{"formula": "NbMoB₂", "sg": "Pmc2₁", "xc": "r2SCAN meta-GGA", "interband contribution to ε_2 at 0.5 eV": 77, "interband contribution to ε_2 at 0.75 eV": 60, "interband contribution to ε_2 at 1 eV": 32, "interband contribution to ε_2 at 1.25 eV": 27, "interband contribution to ε_2 at 1.5 eV": 22, "interband contribution to ε_2 at 2 eV": 19}
{"formula": "Sr₃H₅At", "sg": "Cmcm", "xc": "r2SCAN meta-GGA", "effective mass of holes in the a direction [m_0]": 0.63, "m_h* along c [m_0]": 0.79, "m*_h,b [m_0]": 4.8}
{"formula": "C₁₅H₁₃F", "sg": "Cc", "xc": "r2SCAN with spin–orbit coupling", "hole-band spin splitting [meV]": 0.00, "spin splitting of the conduction band [meV]": 0.00}
{"formula": "CaZn11Ga", "sg": "C2/m", "xc": "r2SCAN meta-GGA", "electric field gradient V_zz at Ca [×10²¹ V/m²]": 0.55, "η_Q(Ca)": 0.36, "magnitude of the Ca quadrupole coupling constant [MHz]": 0.542, "highest Ca NQR frequency [MHz]": 0.115, "electric field gradient V_zz at Ga [×10²¹ V/m²]": -2.10, "η_Q(Ga)": 0.43}
{"formula": "Y6HfS8", "sg": "Fm-3m", "xc": "r2SCAN meta-GGA", "dip position in the reflection spectrum [nm]": 420, "reflectance at the dip minimum [%]": 5}
{"formula": "Cu3WSe4", "sg": "P-43m", "xc": "HSE06 hybrid DFT", "calculated band gap [eV]": 0.00}
{"formula": "SrPbBr₂F₂", "sg": "P4mm", "xc": "r2SCAN meta-GGA", "in-plane (ab) hole effective mass [m_0]": 2.2, "m_h* along c [m_0]": 3.4}
{"formula": "K₂PaNbO₆", "sg": "P4mm", "xc": "r2SCAN meta-GGA", "electric field gradient V_zz at Nb [×10²¹ V/m²]": 12.4, "η_Q(Nb)": 0.00, "magnitude of the Nb quadrupole coupling constant [MHz]": 95.9, "highest Nb NQR frequency [MHz]": 16.0}
{"formula": "Na₂LiB₅P₂O₁₄", "sg": "P2₁/m", "xc": "r2SCAN meta-GGA", "closest B–O contact distance [angstrom]": 1.35, "closest P–O contact distance [angstrom]": 1.49, "closest Li–O contact distance [angstrom]": 1.90, "closest Na–O contact distance [angstrom]": 2.29}
{"formula": "Sc₆CO₂N₃", "sg": "C2/m", "xc": "r2SCAN meta-GGA", "ρλ along the worst axis [×10⁻¹⁶ Ω m²]": 24.4}
{"formula": "MgRu₃Si₂", "sg": "P4/mmm", "xc": "r2SCAN meta-GGA", "interband contribution to ε_2 at 3 eV": 14, "interband contribution to ε_2 at 5 eV": 5.6}
{"formula": "Hf2Pt3Au3", "sg": "R32", "xc": "r2SCAN meta-GGA", "ρλ along the worst axis [×10⁻¹⁶ Ω m²]": 27.1}